Calculated properties

Task: estimate the DFT (PBEsol) result for LiSmPd$_{2}$P$_{2}$ (P$\bar{3}$m1) ([1$\bar{1}$00] axis strained uniaxially by +2.4%).
Answer: average strain perpendicular to the loading direction -0.851 %

Q: What does DFT (r2SCAN) give for MAX-phase Ti$_{2}$AlN ([0001] axis strained uniaxially by -1.6%)?
A: The average strain perpendicular to the loading direction is 0.372 %.

Task: estimate the DFT (r2SCAN) result for CrSn2O6 (P42/mnm) (-2.4% uniaxial strain along [110]).
Answer: average strain perpendicular to the loading direction 0.410 %

Q: What does DFT (r2SCAN) give for TiVO$_{4}$ (I4$_{1}$md) ([100] axis strained uniaxially by +1%) (remark: doubtful: the reference from which the result counts may be unsound)?
A: The average strain perpendicular to the loading direction is -0.173 %.

Q: What does DFT (r2SCAN) give for Hf$_{3}$B$_{2}$N (P$\bar{3}$m1) ([0001] axis strained uniaxially by -1.2%)?
A: The average strain perpendicular to the loading direction is 0.299 %.

Q: What does DFT (r2SCAN) give for V$_{3}$Cr$_{4}$ (R$\bar{3}$) ([0001] axis strained uniaxially by +1%)?
A: The average strain perpendicular to the loading direction is -0.422 %.

Task: estimate the DFT (PBEsol) result for NpCuPO (P4/nmm) ([001] axis strained uniaxially by +1.6%).
Answer: average strain perpendicular to the loading direction -0.480 %

Q: What does DFT (PBEsol) give for uranium diantimonide (USb$_{2}$) (P4/nmm) ([110] axis strained uniaxially by +1%)?
A: The average strain perpendicular to the loading direction is -0.188 %.

Q: What does DFT (r2SCAN) give for Cu$_{5}$Zn$_{4}$In (P4/mmm) ([110] axis strained uniaxially by +1.6%)?
A: The average strain perpendicular to the loading direction is -0.542 %.

Q: What does DFT (r2SCAN) give for TiZnAl (P6$_{3}$/mmc) ([1$\bar{1}$00] axis strained uniaxially by +1%)?
A: The average strain perpendicular to the loading direction is -0.233 %.

Q: What does DFT (r2SCAN) give for Mg2Ag3Cd3 (P-6m2) (-1.6% uniaxial strain along [1-100])?
A: The average strain perpendicular to the loading direction is 0.482 %.

Task: estimate the HSE06+D3 result for PoBiBr (P3m1) ([11$\bar{2}$0] axis strained uniaxially by +3%).
Answer: average strain perpendicular to the loading direction -0.868 %

Q: What does DFT (r2SCAN) give for VHfCN (R3m) ([1$\bar{1}$00] axis strained uniaxially by +1.5%)?
A: The average strain perpendicular to the loading direction is -0.336 %.

Q: What does hybrid DFT (HSE06) give for Al$_{5}$P$_{4}$Sb (R3m) ([0001] axis strained uniaxially by +0.75%)?
A: The average strain perpendicular to the loading direction is -0.148 %.

Task: estimate the DFT (r2SCAN) result for ZrTe (P-6m2) (-1.2% uniaxial strain along [11-20]).
Answer: average strain perpendicular to the loading direction 0.338 %

Q: What does DFT (r2SCAN) give for BiVCl$_{6}$ (R$\bar{3}$) ([0001] axis strained uniaxially by +2%)?
A: The average strain perpendicular to the loading direction is -0.687 %.